At the RPBE+D3 level, a (010) slab of monoclinic Sb2SeTe2 (No. 8) (8.4 Å thick) shows an EA of 3.6 eV. As measured, SiO2 (amorphous) has an electron affinity of 0.9 eV (300 K, approximate). At the HSE06 level, the (010) surface of SiO2 (Pna21) (10.6 Å film) shows an EA of 3.7 eV. At the PBE level, a (010) slab of monoclinic AlBN2 (No. 8) (8.2 Å thick) shows an EA of 2.7 eV. As measured, Cu2O (Pn-3m) has an electron affinity of 3.1 eV (approximate value). At the vdW-DF-cx level, a (111) slab of cubic Cu2O (copper oxide) (No. 224) (10.0 Å thick) shows an EA of 4.5 eV. According to HSE06@PBE, a 2D sheet of hexagonal ordered In0.5Ga0.5Se (No. 186) (1-layer-thick film) (remark: doubtful) has an EA of 4.0 eV. At the PBEsol+D3 level, a 2D sheet of tetragonal GeS2 (No. 137) (3-layer) shows an EA of 4.5 eV. In experiments on PbTe (Fm-3m), the electron affinity is 4.6 eV. At the LAK level, a (001) slab of rock-salt PbTe (No. 225) (6.4 Å thick) shows an EA of 2.8 eV. According to HSE06@PBE, a film, in (0001) orientation, of Si3N4 (t ≈ 7 Å, outermost N atoms replaced with Sb) has an EA of 3.4 eV.